Computed values

Within r2SCAN+rVV10, the band of the rock of CH3 bonded to Si (mixed with the antisymmetric Si-C stretch of CH3 bonded to Si; the 2nd highest in wavenumber of 3 such; 2 modes per cell) at the reacting site before the step O-SiMe3* + AlMe3 → O-AlMe2* + SiMe4 (earlier: SiMe3(NMe2) binds at O-H and loses NMe2 as HNMe2) on (101) surface of α-cristobalite SiO₂ with 4.9 Q³ silanols/nm² (slab model with a cell area of 1.6 nm²) (remark: not checked against measurements) is found to have an infrared intensity (per cell, field normal to the surface) of 0.2 km/mol.